bare α-Al2O3(0001), ordered monolayer of the phosphonic acid C10H6F17O3P (R-PO(OH)2 → RPO3H* + H*, R = 1H,1H,2H,2H-perfluorodecyl, H* on a surface anion), 2.04 molecules per nm², 2 per cell | rev-vdW-DF2 (remark: this kind of calculation missed its lab check; protons moved, so the layer isn't quite the equation's product; includes a rearrangement of the surface) | monolayer thickness (top atom of the uncoated surface to top atom of the molecules, excluding H): 11.2 Å
(111) face of bare copper, ordered monolayer of the carboxylic acid C11H5F17O2 (R-COOH → RCOO* + ½ H2, R = 1H,1H,2H,2H-perfluorodecyl), Γ = 3.04 molecules nm⁻², 1/cell | rev-vdW-DF2 (remark: this kind of calculation missed its lab check) | monolayer thickness (top atom of the uncoated surface to top atom of the molecules, excluding H): 13.9 Å